{"compound": "PdKRbBr₄", "space_group": "Pmmm, #47", "system": "neutral potassium on the rubidium site, vs. pure elements, 28 atoms/cell", "method": "DFT (PBEsol)", "formation energy E_f [eV]": 0.07}